{"formula": "SiC", "sg": "#186", "case": "Ta_Si at the Si core of the Frank partial bounding an intrinsic stacking fault, 4H polytype, b = 1/4[0001], ξ along ⟨11-20⟩, faulted (0001) plane, lowest-energy core among those searched, 12.3 Å line length per defect", "xc": "r²SCAN", "remark": "not checked against measurements", "core-site defect level (+1/0) above bulk Ev [eV]": 1.48, "core-site defect level (0/-1) above bulk Ev [eV]": 1.66, "Fermi level above the bulk VBM at which the defect in the bulk changes between charge states +1 and 0 [eV]": 2.18}
{"formula": "InP", "sg": "#216", "case": "Cu interstitial at the perfect screw dislocation, Burgers vector 1/2⟨110⟩, line along ⟨110⟩, core structure: glide set, reconstructed with a double period, one defect per 16.7 Å of line", "xc": "r²SCAN", "remark": "not checked against measurements", "core-site defect level (+1/-1) above bulk Ev [eV]": 0.82}
{"formula": "AlSb", "sg": "#216", "case": "H_i at the 30° Al-core Shockley partial, Burgers vector 1/6⟨112⟩, line along ⟨110⟩, glide plane (111), core structure: glide set, with its core atoms paired along the line, one defect per 17.5 Å of line", "xc": "r²SCAN", "remark": "not checked against measurements", "Fermi level above the bulk VBM at which the defect in the bulk changes between charge states +1 and -1 [eV]": 0.48}
{"formula": "GaAs", "sg": "#216", "case": "Zn on Ga's site at the As core of the perfect 60° dislocation, Burgers vector 1/2⟨110⟩, line along ⟨110⟩, glide plane (111), core structure: glide set, with a 5/7 ring and a single period, one defect per 16.0 Å of line", "xc": "HSE06 on r²SCAN geometries", "remark": "not checked against measurements; includes the potential of a charged line, which depends on the cell", "core-site defect level (+1/-1) above bulk Ev [eV]": 0.60}
{"formula": "BAs", "sg": "#216", "case": "O substituting for As at the B core of a 30° Shockley partial, Burgers vector 1/6⟨112⟩, line along ⟨110⟩, glide plane (111), core structure: glide set, with its core atoms paired along the line, one defect per 13.5 Å of line", "xc": "r²SCAN", "remark": "not checked against measurements", "core-site defect level (+1/0) above bulk Ev [eV]": 0.31, "Fermi level above the bulk VBM at which the defect in the bulk changes between charge states +1 and 0 [eV]": 0.07, "Fermi level above the bulk VBM at which the defect in the bulk changes between charge states 0 and -1 [eV]": 0.67}
{"formula": "GaP", "sg": "#216", "case": "Si_Ga substitutional defect in the Ga core of a 60° full dislocation, Burgers vector 1/2⟨110⟩, line along ⟨110⟩, glide plane (111), core structure: glide set, with a 5/7 ring and a single period, one defect per 15.4 Å of line", "xc": "HSE06 on r²SCAN geometries", "remark": "not checked against measurements; includes the potential of a charged line, which depends on the cell", "core-site defect level (+1/-1) above bulk Ev [eV]": 0.99}
{"formula": "GaSb", "sg": "#216", "case": "O_Sb substitutional defect at a 90° Shockley partial with Sb core, Burgers vector 1/6⟨112⟩, line along ⟨110⟩, glide plane (111), core structure: glide set, with the double-period reconstruction, one defect per 17.3 Å of line", "xc": "r²SCAN", "remark": "not checked against measurements; includes the potential of a charged line, which depends on the cell", "core-site defect level (-1/-2) above bulk Ev [eV]": 0.31}
{"formula": "C", "sg": "#227", "case": "Co replacing C at the 90° Lomer dislocation, Burgers vector 1/2⟨110⟩, line along ⟨110⟩, glide plane (001), core structure: 5/7 ring, one defect per 10.1 Å of line", "xc": "HSE06 on r²SCAN geometries", "remark": "not checked against measurements; the crystal between the cell's cores is strongly sheared", "Fermi level above the bulk VBM at which the defect in the bulk changes between charge states 0 and -1 [eV]": 3.27, "Fermi level above the bulk VBM at which the defect in the bulk changes between charge states -1 and -2 [eV]": 4.59}